Relaxed structures from a DFT study of the reaction O-H* + O-SiH2(NEt2)* → (O)2SiH2* + HNEt2 (later ligand exchange; following O-H* + SiH2(NEt2)2 → O-SiH2(NEt2)* + HNEt2; the grafted Si is bonded to one O of the surface) on Si(100)-(2×1), with one OH and one H on each dimer, and every OH on the same side of the row

They can include metastable forms, forms that only their symmetry keeps from distorting, and reference structures, such as a clean host or a free molecule. Many lattices were held, and may come from another functional. Learned potentials proposed many of the starting structures, and made any amorphous part.

A slab (24 H, 4 O and 57 Si atoms), relaxed in r2SCAN+rVV10 with the first 32 atoms held:
85
Lattice="10.8715 0 0 0 10.8715 0 0 0 30" pbc="T T F"
H 0.806 0.806 6.005
H 6.239 0.804 6
H 1.912 1.912 6.005
H 7.35 1.914 6
H 3.524 3.524 6.005
H 8.957 3.522 6
H 4.63 4.63 6.005
H 10.068 4.632 6
H 0.804 6.239 6
H 6.242 6.242 6.005
H 7.348 7.348 6.005
H 1.914 7.35 6
H 3.522 8.957 6
H 8.959 8.959 6.005
H 4.632 10.068 6
H 10.066 10.066 6.005
Si 0 0 6.928
Si 5.436 0 6.928
Si 2.718 2.718 6.928
Si 8.154 2.718 6.928
Si 0 5.436 6.928
Si 5.436 5.436 6.928
Si 2.718 8.154 6.928
Si 8.154 8.154 6.928
Si 4.077 1.359 8.287
Si 9.513 1.359 8.287
Si 1.359 4.077 8.287
Si 6.795 4.077 8.287
Si 4.077 6.795 8.287
Si 9.513 6.795 8.287
Si 1.359 9.513 8.287
Si 6.795 9.513 8.287
Si 8.134 0.024 9.645
Si 5.473 2.7 9.638
Si 10.845 2.74 9.64
Si 8.159 5.413 9.644
Si 2.696 5.462 9.641
Si 0.023 8.147 9.644
Si 5.412 8.173 9.645
Si 2.737 10.833 9.638
Si 1.344 1.335 10.901
Si 4.101 4.093 10.903
Si 6.775 6.787 10.936
Si 9.519 9.53 10.935
Si 6.807 1.365 11.082
Si 9.495 4.072 11.071
Si 1.365 6.812 11.072
Si 4.072 9.5 11.083
Si 2.774 2.662 12.148
Si 8.181 8.125 12.219
Si 10.86 0.027 12.286
Si 5.405 5.45 12.291
Si 10.863 5.444 12.428
Si 8.158 2.72 12.506
Si 2.721 8.145 12.509
Si 5.447 10.862 12.453
Si 1.463 3.975 13.528
Si 4.024 1.413 13.699
Si 6.718 4.154 13.741
Si 9.454 6.847 13.732
Si 6.877 9.419 13.662
Si 1.288 9.59 13.737
Si 9.582 1.324 13.824
Si 4.112 6.722 13.838
Si 2.233 0.511 14.929
Si 0.6 2.288 14.915
Si 4.926 3.202 14.931
Si 3.146 4.831 14.927
Si 7.649 5.945 14.95
Si 10.369 8.654 14.937
Si 8.625 10.331 14.941
Si 5.957 7.683 14.97
H 2.607 0.178 16.336
H 5.26 2.82 16.335
H 10.847 5.451 16.335
H 8.022 5.578 16.348
H 10.719 8.3 16.347
O 0.489 2.973 16.434
O 2.448 4.913 16.439
O 5.583 8.209 16.496
O 7.99 10.576 16.47
H 6.157 8.911 16.828
Si 0.935 4.483 16.924
H 8.568 0.102 17.129
H 0.911 4.496 18.396

A slab (24 H, 4 O and 57 Si atoms), relaxed in r2SCAN+rVV10 with the first 32 atoms held:
85
Lattice="10.8715 0 0 0 10.8715 0 0 0 30" pbc="T T F"
H 0.806 0.806 6.005
H 6.239 0.804 6
H 1.912 1.912 6.005
H 7.35 1.914 6
H 3.524 3.524 6.005
H 8.957 3.522 6
H 4.63 4.63 6.005
H 10.068 4.632 6
H 0.804 6.239 6
H 6.242 6.242 6.005
H 7.348 7.348 6.005
H 1.914 7.35 6
H 3.522 8.957 6
H 8.959 8.959 6.005
H 4.632 10.068 6
H 10.066 10.066 6.005
Si 0 0 6.928
Si 5.436 0 6.928
Si 2.718 2.718 6.928
Si 8.154 2.718 6.928
Si 0 5.436 6.928
Si 5.436 5.436 6.928
Si 2.718 8.154 6.928
Si 8.154 8.154 6.928
Si 4.077 1.359 8.287
Si 9.513 1.359 8.287
Si 1.359 4.077 8.287
Si 6.795 4.077 8.287
Si 4.077 6.795 8.287
Si 9.513 6.795 8.287
Si 1.359 9.513 8.287
Si 6.795 9.513 8.287
Si 8.134 0.022 9.646
Si 5.476 2.692 9.636
Si 10.845 2.741 9.639
Si 8.158 5.42 9.646
Si 2.694 5.463 9.638
Si 0.015 8.15 9.647
Si 5.414 8.173 9.646
Si 2.744 10.831 9.636
Si 1.35 1.334 10.892
Si 4.102 4.086 10.891
Si 6.779 6.797 10.945
Si 9.509 9.528 10.946
Si 6.807 1.358 11.087
Si 9.494 4.075 11.067
Si 1.36 6.813 11.066
Si 4.078 9.5 11.087
Si 2.775 2.661 12.141
Si 0 0.025 12.274
Si 5.411 5.435 12.273
Si 8.161 8.145 12.256
Si 10.857 5.449 12.427
Si 8.162 2.718 12.498
Si 2.717 8.145 12.497
Si 5.453 10.854 12.472
Si 1.461 3.976 13.517
Si 4.022 1.413 13.694
Si 6.72 4.146 13.734
Si 9.452 6.854 13.741
Si 6.872 9.435 13.742
Si 1.289 9.587 13.734
Si 9.598 1.325 13.798
Si 4.11 6.708 13.797
Si 2.234 0.51 14.925
Si 0.606 2.288 14.905
Si 4.925 3.2 14.925
Si 3.148 4.829 14.905
Si 7.646 5.936 14.947
Si 10.371 8.66 14.946
Si 5.935 7.654 14.974
Si 8.653 10.37 14.974
H 2.607 0.181 16.333
H 5.253 2.826 16.333
H 10.861 5.454 16.262
H 8.009 5.565 16.348
H 10.743 8.299 16.348
O 0.503 2.98 16.424
O 2.46 4.932 16.426
O 5.557 8.175 16.502
O 8.132 10.743 16.504
Si 0.937 4.501 16.889
H 8.752 0.331 17.078
H 5.082 7.56 17.07
H 0.89 4.546 18.36

A slab (24 H, 4 O and 57 Si atoms), relaxed in r2SCAN+rVV10 with the first 32 atoms held:
85
Lattice="10.8715 0 0 0 10.8715 0 0 0 30" pbc="T T F"
H 0.806 0.806 6.006
H 6.239 0.804 6
H 1.912 1.912 6.006
H 7.35 1.914 6
H 3.524 3.524 6.006
H 8.957 3.522 6
H 4.63 4.63 6.006
H 10.068 4.632 6
H 0.804 6.239 6
H 6.242 6.242 6.006
H 7.348 7.348 6.006
H 1.914 7.35 6
H 3.522 8.957 6
H 8.959 8.959 6.006
H 4.632 10.068 6
H 10.066 10.066 6.006
Si 0 0 6.928
Si 5.436 0 6.928
Si 2.718 2.718 6.928
Si 8.154 2.718 6.928
Si 0 5.436 6.928
Si 5.436 5.436 6.928
Si 2.718 8.154 6.928
Si 8.154 8.154 6.928
Si 4.077 1.359 8.287
Si 9.513 1.359 8.287
Si 1.359 4.077 8.287
Si 6.795 4.077 8.287
Si 4.077 6.795 8.287
Si 9.513 6.795 8.287
Si 1.359 9.513 8.287
Si 6.795 9.513 8.287
Si 8.128 0.022 9.641
Si 5.441 2.696 9.646
Si 10.85 2.744 9.641
Si 8.178 5.429 9.645
Si 2.695 5.455 9.645
Si 0.019 8.115 9.638
Si 5.417 8.178 9.645
Si 2.755 10.854 9.638
Si 1.383 1.374 10.905
Si 4.057 4.068 10.938
Si 6.803 6.812 10.936
Si 9.498 9.488 10.903
Si 6.779 1.355 11.071
Si 9.519 4.093 11.073
Si 1.354 6.782 11.084
Si 4.09 9.52 11.082
Si 5.464 5.408 12.22
Si 0.056 10.815 12.15
Si 2.688 2.731 12.293
Si 8.143 8.18 12.289
Si 8.146 2.726 12.43
Si 5.442 0.002 12.507
Si 0.003 5.427 12.51
Si 2.73 8.144 12.452
Si 9.617 1.256 13.532
Si 4.002 1.435 13.743
Si 6.735 4.13 13.733
Si 4.159 6.701 13.663
Si 9.442 6.87 13.74
Si 1.307 9.567 13.7
Si 1.395 4.004 13.838
Si 6.866 9.477 13.827
Si 2.21 0.484 14.933
Si 0.43 2.113 14.93
Si 7.65 5.935 14.942
Si 5.905 7.614 14.944
Si 10.389 8.663 14.931
Si 8.755 10.44 14.919
Si 4.931 3.229 14.951
Si 3.238 4.967 14.972
H 2.545 0.099 16.336
H 8.133 2.727 16.321
H 5.306 2.861 16.35
H 8.002 5.579 16.35
H 10.764 8.328 16.337
O 8.645 0.251 16.439
O 10.606 2.19 16.443
O 2.861 5.493 16.497
O 5.263 7.859 16.47
H 3.428 6.201 16.829
Si 9.09 1.764 16.922
H 5.834 8.263 17.131
H 9.059 1.786 18.394

A slab (24 H, 4 O and 57 Si atoms), relaxed in r2SCAN+rVV10 with the first 32 atoms held:
85
Lattice="10.8715 0 0 0 10.8715 0 0 0 30" pbc="T T F"
H 0.806 0.806 6.005
H 6.239 0.804 6
H 1.912 1.912 6.005
H 7.35 1.914 6
H 3.524 3.524 6.005
H 8.957 3.522 6
H 4.63 4.63 6.005
H 10.068 4.632 6
H 0.804 6.239 6
H 6.242 6.242 6.005
H 7.348 7.348 6.005
H 1.914 7.35 6
H 3.522 8.957 6
H 8.959 8.959 6.005
H 4.632 10.068 6
H 10.066 10.066 6.005
Si 0 0 6.928
Si 5.436 0 6.928
Si 2.718 2.718 6.928
Si 8.154 2.718 6.928
Si 0 5.436 6.928
Si 5.436 5.436 6.928
Si 2.718 8.154 6.928
Si 8.154 8.154 6.928
Si 4.077 1.359 8.287
Si 9.513 1.359 8.287
Si 1.359 4.077 8.287
Si 6.795 4.077 8.287
Si 4.077 6.795 8.287
Si 9.513 6.795 8.287
Si 1.359 9.513 8.287
Si 6.795 9.513 8.287
Si 8.127 0.022 9.64
Si 5.441 2.695 9.644
Si 10.85 2.744 9.64
Si 8.178 5.429 9.645
Si 2.695 5.455 9.645
Si 0.019 8.115 9.638
Si 5.417 8.177 9.645
Si 2.755 10.854 9.638
Si 1.382 1.374 10.904
Si 4.057 4.068 10.937
Si 6.803 6.813 10.935
Si 9.498 9.489 10.902
Si 6.778 1.354 11.071
Si 9.518 4.092 11.072
Si 1.353 6.781 11.083
Si 4.09 9.519 11.082
Si 5.465 5.407 12.217
Si 0.055 10.816 12.15
Si 2.687 2.73 12.292
Si 8.142 8.18 12.288
Si 8.146 2.724 12.43
Si 5.442 0.001 12.507
Si 0.003 5.426 12.509
Si 2.729 8.144 12.451
Si 9.617 1.256 13.534
Si 4.002 1.434 13.742
Si 6.735 4.13 13.731
Si 4.159 6.7 13.658
Si 9.443 6.87 13.739
Si 1.307 9.566 13.699
Si 1.394 4.003 13.837
Si 6.865 9.476 13.827
Si 2.21 0.482 14.932
Si 0.43 2.113 14.93
Si 4.931 3.229 14.948
Si 7.65 5.935 14.939
Si 5.904 7.612 14.941
Si 10.39 8.662 14.93
Si 8.755 10.438 14.92
Si 3.239 4.967 14.968
H 2.547 0.097 16.335
H 5.303 2.862 16.347
H 8.001 5.578 16.347
H 10.766 8.326 16.335
O 8.649 0.248 16.441
O 10.608 2.19 16.443
H 8.131 2.727 16.414
O 2.865 5.496 16.493
O 5.255 7.854 16.465
H 3.43 6.208 16.82
Si 9.107 1.747 16.953
H 5.82 8.267 17.126
H 9.124 1.725 18.424
